Compound  Symmetry  Theory  Remark  Result
wurtzite BeS  P63mc  LDA  -  computed direct band gap 4.963 eV
Ti2PtPdGa2  P-6m2  r²SCAN  -  unit-cell parameter a 4.382 angstrom; c-axis lattice parameter 5.472 angstrom; theoretical density 9.796 g cm⁻³; avg. NN distance r$_{NN}$ 2.595 angstrom
Ta$_2$AlC (tantalum aluminum carbide)  Cm  TASK  -  near-Fermi-level density of states (DOS, window half-width ≈ 0.4 eV) 0.266 states/eV per atom
MgCdAl$_4$O$_8$ (magnesium cadmium aluminum oxide)  F$\bar{4}$3m  r²SCAN  without LO-TO splitting  highest optical phonon frequency at Γ 836 cm^-1